According to HSE06 + SOC, the GaAs/In0.1875Al0.0625Ga0.75As interface grown on GaAs(001) has a conduction band step from GaAs to In0.1875Al0.0625Ga0.75As of -0.135 eV, a valence band step from In0.1875Al0.0625Ga0.75As to GaAs of -0.0471 eV, a theoretical energy gap of GaAs of 1.30 eV and a theoretical energy gap of In0.1875Al0.0625Ga0.75As of 1.12 eV.

According to HSE06 + SOC, the Si1−xGex (x = 0.53125)/Ge interface grown on Si0.6875Ge0.3125(001) has a conduction band step from Si0.46875Ge0.53125 to Ge of 0.199 eV, a valence band step from Ge to Si0.46875Ge0.53125 of -0.493 eV, a theoretical energy gap of Si0.46875Ge0.53125 of 0.911 eV and a theoretical energy gap of Ge of 0.616 eV.

At the HSE06 + SOC level, the GaAs/In0.3125Al0.3125Ga0.375As interface grown on GaAs(001) shows a conduction band step from GaAs to In0.3125Al0.3125Ga0.375As of 0.0220 eV, a valence band step from In0.3125Al0.3125Ga0.375As to GaAs of 0.0467 eV, a theoretical energy gap of GaAs of 1.30 eV and a theoretical energy gap of In0.3125Al0.3125Ga0.375As of 1.37 eV.

According to HSE06 + SOC, the GaSb/In0.375Ga0.625As0.5Sb0.5 interface grown on GaSb(001) has a conduction band step from GaSb to In0.375Ga0.625As0.5Sb0.5 of -0.515 eV, a valence band step from In0.375Ga0.625As0.5Sb0.5 to GaSb of 0.179 eV, a theoretical energy gap of GaSb of 0.589 eV and a theoretical energy gap of In0.375Ga0.625As0.5Sb0.5 of 0.253 eV.

According to HSE06 + SOC, In0.5Ga0.5P/In0.1875Al0.75Ga0.0625As0.5625P0.4375 on GaAs(001) has a conduction band step from In0.5Ga0.5P to In0.1875Al0.75Ga0.0625As0.5625P0.4375 of -0.0610 eV, a valence band step from In0.1875Al0.75Ga0.0625As0.5625P0.4375 to In0.5Ga0.5P of 0.109 eV, a theoretical energy gap of In0.5Ga0.5P of 1.94 eV and a theoretical energy gap of In0.1875Al0.75Ga0.0625As0.5625P0.4375 of 1.99 eV.

At the HSE06 + SOC level, Si0.96875Ge0.03125/Si0.5Ge0.5 on Si(001) shows a conduction band step from Si0.96875Ge0.03125 to Si0.5Ge0.5 of 0.172 eV, a valence band step from Si0.5Ge0.5 to Si0.96875Ge0.03125 of -0.488 eV, a theoretical energy gap of Si0.96875Ge0.03125 of 1.10 eV and a theoretical energy gap of Si0.5Ge0.5 of 0.781 eV.

At the HSE06 + SOC level, In0.375Ga0.625As/Al0.875Ga0.125As0.6875Sb0.3125 on InP(001) shows a conduction band step from In0.375Ga0.625As to Al0.875Ga0.125As0.6875Sb0.3125 of 0.804 eV, a valence band step from Al0.875Ga0.125As0.6875Sb0.3125 to In0.375Ga0.625As of 0.116 eV, a theoretical energy gap of In0.375Ga0.625As of 0.602 eV and a theoretical energy gap of Al0.875Ga0.125As0.6875Sb0.3125 of 1.52 eV.

At the HSE06 + SOC level, the InxGa1−xAs (x = 0.5625)/In0.75Al0.25As0.625P0.375 interface grown on InP(001) shows a conduction band step from In0.5625Ga0.4375As to In0.75Al0.25As0.625P0.375 of 0.368 eV, a valence band step from In0.75Al0.25As0.625P0.375 to In0.5625Ga0.4375As of 0.266 eV, a theoretical energy gap of In0.5625Ga0.4375As of 0.601 eV and a theoretical energy gap of In0.75Al0.25As0.625P0.375 of 1.23 eV.

At the HSE06 + SOC level, the ZnxCd1−xSe (x = 0.1875)/Zn0.125Cd0.5Mg0.375S0.875Te0.125 interface grown on Zn0.25Cd0.75Se(001) shows a conduction band step from Zn0.1875Cd0.8125Se to Zn0.125Cd0.5Mg0.375S0.875Te0.125 of 0.511 eV, a valence band step from Zn0.125Cd0.5Mg0.375S0.875Te0.125 to Zn0.1875Cd0.8125Se of 0.242 eV, a theoretical energy gap of Zn0.1875Cd0.8125Se of 1.49 eV and a theoretical energy gap of Zn0.125Cd0.5Mg0.375S0.875Te0.125 of 2.24 eV.

At the HSE06 + SOC level, the CdTe/ZnxCd1−xTe (x = 0.375) interface grown on CdTe(001) shows a conduction band step from CdTe to Zn0.375Cd0.625Te of 0.116 eV, a valence band step from Zn0.375Cd0.625Te to CdTe of -0.0800 eV, a theoretical energy gap of CdTe of 1.27 eV and a theoretical energy gap of Zn0.375Cd0.625Te of 1.30 eV.

According to a dielectric-dependent hybrid + SOC, the BaTiO3/LaScO3 interface grown on LaScO3(001) (remark: this method failed a lab check: barrier for electrons) has a conduction band step from BaTiO3 to LaScO3 of 2.72 eV.

According to HSE06 + SOC, Si0.59375Ge0.40625/Ge0.875Sn0.125 on Ge(001) has a conduction band step from Si0.59375Ge0.40625 to Ge0.875Sn0.125 of 0.352 eV, a valence band step from Ge0.875Sn0.125 to Si0.59375Ge0.40625 of -0.582 eV and a theoretical energy gap of Si0.59375Ge0.40625 of 0.614 eV.

According to HSE06 + SOC, the In0.1875Al0.125Ga0.6875As0.8125P0.1875/GaAs1−xPx (x = 0.1875) interface grown on GaAs(001) has a conduction band step from In0.1875Al0.125Ga0.6875As0.8125P0.1875 to GaAs0.8125P0.1875 of 0.0700 eV, a valence band step from GaAs0.8125P0.1875 to In0.1875Al0.125Ga0.6875As0.8125P0.1875 of -0.0338 eV, a theoretical energy gap of In0.1875Al0.125Ga0.6875As0.8125P0.1875 of 1.42 eV and a theoretical energy gap of GaAs0.8125P0.1875 of 1.46 eV.

At the HSE06 + SOC level, the InxGa1−xP (x = 0.3125)/In0.0625Al0.9375As0.5P0.5 interface grown on GaP(001) shows a conduction band step from In0.3125Ga0.6875P to In0.0625Al0.9375As0.5P0.5 of -0.418 eV, a valence band step from In0.0625Al0.9375As0.5P0.5 to In0.3125Ga0.6875P of 0.255 eV, a theoretical energy gap of In0.3125Ga0.6875P of 1.98 eV and a theoretical energy gap of In0.0625Al0.9375As0.5P0.5 of 1.81 eV.

According to a dielectric-dependent hybrid + SOC, the SrZrO3/BaTiO3 interface grown on NdScO3(001) (remark: this method failed a lab check: barrier for electrons) has a conduction band step from SrZrO3 to BaTiO3 of -1.82 eV.

According to HSE06 + SOC, the InxAl1−xP (x = 0.625)/InxAl1−xAs (x = 0.875) interface grown on InP(110) has a conduction band step from In0.625Al0.375P to In0.875Al0.125As of -0.535 eV, a valence band step from In0.875Al0.125As to In0.625Al0.375P of -0.612 eV, a theoretical energy gap of In0.625Al0.375P of 1.77 eV and a theoretical energy gap of In0.875Al0.125As of 0.625 eV.

According to a dielectric-dependent hybrid + SOC, the BiScO3/Sr0.5Ca0.5Zr0.25Sn0.75O3 interface grown on KTaO3(001) (remark: this method failed a lab check: barrier for electrons) has a conduction band step from BiScO3 to Sr0.5Ca0.5Zr0.25Sn0.75O3 of 0.551 eV.

At the HSE06 + SOC level, In0.875Al0.125P0.9375Sb0.0625/InP on InP(110) shows a conduction band step from In0.875Al0.125P0.9375Sb0.0625 to InP of -0.0766 eV, a valence band step from InP to In0.875Al0.125P0.9375Sb0.0625 of 0.170 eV, a theoretical energy gap of In0.875Al0.125P0.9375Sb0.0625 of 1.29 eV and a theoretical energy gap of InP of 1.38 eV.

At the HSE06 + SOC level, the In0.1875Al0.3125Ga0.5As0.6875Sb0.3125/InxGa1−xAs (x = 0.625) interface grown on InP(001) shows a conduction band step from In0.1875Al0.3125Ga0.5As0.6875Sb0.3125 to In0.625Ga0.375As of -0.639 eV, a valence band step from In0.625Ga0.375As to In0.1875Al0.3125Ga0.5As0.6875Sb0.3125 of 0.113 eV, a theoretical energy gap of In0.1875Al0.3125Ga0.5As0.6875Sb0.3125 of 1.06 eV and a theoretical energy gap of In0.625Ga0.375As of 0.536 eV.

According to HSE06 + SOC, In0.75Al0.25As/InAs0.875Sb0.125 on In0.875Al0.125As(001) has a conduction band step from In0.75Al0.25As to InAs0.875Sb0.125 of -0.319 eV, a valence band step from InAs0.875Sb0.125 to In0.75Al0.25As of -0.309 eV, a theoretical energy gap of In0.75Al0.25As of 0.766 eV and a theoretical energy gap of InAs0.875Sb0.125 of 0.138 eV.

At the HSE06 + SOC level, AlAs0.5625Sb0.4375/In0.5625Al0.4375As on InP(001) shows a conduction band step from AlAs0.5625Sb0.4375 to In0.5625Al0.4375As of -0.413 eV, a valence band step from In0.5625Al0.4375As to AlAs0.5625Sb0.4375 of 0.153 eV, a theoretical energy gap of AlAs0.5625Sb0.4375 of 1.55 eV and a theoretical energy gap of In0.5625Al0.4375As of 1.29 eV.

At the HSE06 + SOC level, the In0.5625Al0.4375As0.75P0.25/In0.4375Al0.5625As0.75P0.25 interface grown on In0.25Ga0.75As(001) shows a conduction band step from In0.5625Al0.4375As0.75P0.25 to In0.4375Al0.5625As0.75P0.25 of 0.179 eV, a valence band step from In0.4375Al0.5625As0.75P0.25 to In0.5625Al0.4375As0.75P0.25 of 0.0998 eV, a theoretical energy gap of In0.5625Al0.4375As0.75P0.25 of 1.57 eV and a theoretical energy gap of In0.4375Al0.5625As0.75P0.25 of 1.85 eV.

According to HSE06 + SOC, the GaSb/In0.1875Ga0.8125As0.375Sb0.625 interface grown on GaSb(001) has a conduction band step from GaSb to In0.1875Ga0.8125As0.375Sb0.625 of -0.421 eV, a valence band step from In0.1875Ga0.8125As0.375Sb0.625 to GaSb of 0.105 eV, a theoretical energy gap of GaSb of 0.589 eV and a theoretical energy gap of In0.1875Ga0.8125As0.375Sb0.625 of 0.272 eV.

At the HSE06 + SOC level, the ZnTe/Hg0.1875Cd0.75Mg0.0625S0.75Se0.25 interface grown on InP(001) shows a conduction band step from ZnTe to Hg0.1875Cd0.75Mg0.0625S0.75Se0.25 of -1.63 eV, a valence band step from Hg0.1875Cd0.75Mg0.0625S0.75Se0.25 to ZnTe of 1.21 eV, a theoretical energy gap of ZnTe of 2.02 eV and a theoretical energy gap of Hg0.1875Cd0.75Mg0.0625S0.75Se0.25 of 1.60 eV.

According to HSE06 + SOC, the In0.625Ga0.375As0.875P0.125/InxAl1−xP (x = 0.875) interface grown on InP(001) has a conduction band step from In0.625Ga0.375As0.875P0.125 to In0.875Al0.125P of 0.480 eV, a valence band step from In0.875Al0.125P to In0.625Ga0.375As0.875P0.125 of 0.434 eV, a theoretical energy gap of In0.625Ga0.375As0.875P0.125 of 0.659 eV and a theoretical energy gap of In0.875Al0.125P of 1.57 eV.

At the HSE06 + SOC level, the GaAs1−xPx (x = 0.0625)/AlAs1−xPx (x = 0.5) interface grown on GaAs(001) shows a conduction band step from GaAs0.9375P0.0625 to AlAs0.5P0.5 of -0.169 eV, a valence band step from AlAs0.5P0.5 to GaAs0.9375P0.0625 of 0.737 eV, a theoretical energy gap of GaAs0.9375P0.0625 of 1.35 eV and a theoretical energy gap of AlAs0.5P0.5 of 1.92 eV.

At the HSE06 + SOC level, In0.6875Al0.0625Ga0.25As/InP on InP(001) shows a conduction band step from In0.6875Al0.0625Ga0.25As to InP of 0.321 eV, a valence band step from InP to In0.6875Al0.0625Ga0.25As of 0.464 eV, a theoretical energy gap of In0.6875Al0.0625Ga0.25As of 0.600 eV and a theoretical energy gap of InP of 1.38 eV.

According to HSE06 + SOC, the In0.1875Al0.125Ga0.6875As/GaAs1−xPx (x = 0.6875) interface grown on GaAs(001) has a conduction band step from In0.1875Al0.125Ga0.6875As to GaAs0.3125P0.6875 of 0.230 eV, a valence band step from GaAs0.3125P0.6875 to In0.1875Al0.125Ga0.6875As of 0.197 eV, a theoretical energy gap of In0.1875Al0.125Ga0.6875As of 1.23 eV and a theoretical energy gap of GaAs0.3125P0.6875 of 1.66 eV.

According to HSE06 + SOC, InAs/AlAs0.25Sb0.75 on GaSb(001) has a conduction band step from InAs to AlAs0.25Sb0.75 of 1.22 eV, a valence band step from AlAs0.25Sb0.75 to InAs of -0.101 eV, a theoretical energy gap of InAs of 0.263 eV and a theoretical energy gap of AlAs0.25Sb0.75 of 1.38 eV.

According to HSE06 + SOC, the Ge/GaAs0.0625P0.8125Sb0.125 interface grown on GaAs(110) (remark: this method failed a lab check: barrier for electrons) has a conduction band step from Ge to GaAs0.0625P0.8125Sb0.125 of 0.227 eV.

According to HSE06 + SOC, the AlxGa1−xN (x = 0.125)/AlxGa1−xN (x = 0.375) interface grown on GaN(10−10) has a conduction band step from Al0.125Ga0.875N to Al0.375Ga0.625N of 0.242 eV, a theoretical energy gap of Al0.125Ga0.875N of 3.42 eV and a theoretical energy gap of Al0.375Ga0.625N of 3.82 eV.

At the HSE06 + SOC level, the GaAs/InxGa1−xAs (x = 0.1875) interface grown on In0.1875Ga0.8125As(001) shows a conduction band step from GaAs to In0.1875Ga0.8125As of -0.167 eV, a valence band step from In0.1875Ga0.8125As to GaAs of 0.0487 eV, a theoretical energy gap of GaAs of 1.10 eV and a theoretical energy gap of In0.1875Ga0.8125As of 0.981 eV.